Calculated properties

- sapphire (Al2O3), carbon at an interstitial site, charge +3, spin 1/2, about C1 symmetry, nucleus: Al with 6 O at 1.83 to 2.05 Å, 2.36 Å from the atom with the most spin: PBEsol on HSE06 geometries (remark: a lower, rearranged state exists) ²⁷Al nuclear quadrupole coupling constant (NQCC) 4.57 MHz, ∫(ρ↑ − ρ↓) dV over the atom's Voronoi cell 0.007 electrons
- zinc indium gallium oxide ZnInGaO4 [#160], zirconium dopant on an indium site, ordered host, defect charge +1, defect density 1E20/cm³, carrier scattering of phonons omitted, direction-averaged: HSE06 (partly with r2SCAN force constants) + T-matrix and Boltzmann transport (remark: the same calculation in r2SCAN missed its lab check on dopants that give free carriers; the defect's scattering is probably a little low; the change in the bonds probably reaches beyond the atoms calculated; the real, disordered material conducts heat much less well) lattice thermal conductivity (T = 300 K, boundary mean free path Λ_b = 20 nm) 5.58 W m⁻¹ K⁻¹, lattice thermal conductivity (T = 300 K, boundary mean free path Λ_b = 100 nm) 9.94 W m⁻¹ K⁻¹, lattice thermal conductivity (T = 300 K, boundary mean free path Λ_b = 1000 nm) 16.7 W m⁻¹ K⁻¹
- gaseous MgCp2, name: bis(cyclopentadienyl)magnesium: ωB97M-V//ωB97X-D3(BJ) cation relaxation energy (E_relaxed − E_neutral geometry) -0.17 eV
- product complex of the gas-phase reaction Al(CH3CH(CH3)O)(CH3)2 + SiH3OH → Al(OSiH3)(CH3)2 + CH3CH(CH3)OH, singlet; second reactant: a molecular model of a lone silanol, in its smallest model; surface modeled: silica: ωB97X-D3(BJ) r(Al–O) of the scissile bond 1.98 Å, Al-O Mayer bond order (bond broken by the reaction) 0.47, r(H–O) of the scissile bond 2.34 Å, H-O Mayer bond order (bond broken by the reaction) 0.02, Al–O distance (bond formed in the reaction) 1.75 Å, Al-O Mayer bond order (bond formed by the reaction) 0.94